First-principles data

| formula | case | functional | remark | change in energy once the other metal atoms can change sites [eV] |
|---|---|---|---|---|
| (110) surface of ZnF2 | vacancy left by removing a top Zn atom (originally bonded to 5 F) and 2 F, 1.65 nm^2 surface supercell | RPBE//r2SCAN+rVV10 | not checked against measurements | -0.57 |
| NiF2(110) | vacancy left by removing a top Ni atom (originally bonded to 5 F) and 2 F, 1.20 nm² cell | HSE06-D3(BJ)//r2SCAN+rVV10 | not checked against measurements | -1.06 |
| amorphous GaF3 | vacancy left by removing a top Ga atom (originally bonded to 5 F) and 3 F, 1.39 nm² cell | HSE06-D3(BJ)//r2SCAN+rVV10 | not checked against measurements; one site of one small amorphous model | 0.04 |
| CuI(110) | vacancy left by removing a top Cu atom (originally bonded to 3 I) and 1 I, 1.52 nm² cell | RPBE//r2SCAN+rVV10 | not checked against measurements; includes a rearrangement of the surface; the vacancy's form may be peculiar to r2SCAN+rVV10 | -0.42 |
| (100)-oriented δ-ZnCl2 surface | vacancy left by removing a top Zn atom (originally bonded to 4 Cl) and 2 Cl, 1.82 nm^2 surface supercell | r2SCAN+rVV10 | not checked against measurements | -0.78 |